Calculated properties

| Crystal | Space group | Case | Functional | Result |
|---|---|---|---|---|
| Ru | P63/mmc | solute element In at the (0001)-oriented free surface, (01-19) vicinal surface, no reconstruction, A/B step alternation, avg. terrace width 10.5 Å, B step (close-packed edge, triangular microfacet), 1 In per 8.1 Å of step length, In terrace adatom (fcc site) | GGA-PBEsol | height above the unrelaxed terrace 2.22 Å; shortest In-Ru distance 2.77 Å |
| Cu | Fm-3m | adsorbed atomic N on the (111) surface, unreconstructed, with the A step (close-packed, with a square microfacet), on the vicinal (557) surface with terraces 12.4 Å wide, one N per 7.6 Å of step, with N in the terrace's middle, in an fcc hollow, bonded to 3 Cu of the terrace | GGA-PBEsol | height above the unrelaxed terrace 1.04 Å; shortest N-Cu distance 1.82 Å |